DFT results

Crystal	Space group	Functional	Calculated band gap [eV]
monoclinic Sn3PbO8	Pm	r2SCAN meta-GGA	0.9